Computed values

Compound & Space group & System & Method & Result \\
\hline
yttrium sulfide (Y$_{6}$S$_{5}$) & No. 12 & (0 0 1) surface plane, outermost layer half a layer of S, subsurface 3 Y & r²SCAN & work function 4.19 eV \\
Na$_{3}$SbO$_{4}$ & No. 13 & (1 0 -1) surface plane, outermost layer O, subsurface O and Na$_{3}$Sb, from the bulk band edges & r²SCAN & electron affinity 2.42 eV \\
Pr$_{5}$Si$_{2}$O$_{8}$(SeO$_{3}$)$_{3}$F & No. 2 & P incorporated on the Si sublattice, lattice site 2i, frac. coords [0.12, 0.72, 0.38] & r2SCAN with HSE06 band edges & zero phonon line (hole capture at charge 0) 3.73 eV; relaxation energy (hole capture at charge 0) 2.28 eV; mean phonon energy (hole capture at charge 0) 39 meV; lower bound on the Huang Rhys factor (hole capture at charge 0) 58.8; classical barrier to nonradiative capture (hole capture at charge 0) 0.23 eV; emission peak if radiative (hole capture at charge 0) 1.45 eV \\
Zn$_{2}$TeSe & No. 122 & (0 0 1) surface plane, outermost layer half a layer of Zn, subsurface TeSe, from the bulk band edges & HSE06 & ionization potential 5.61 eV \\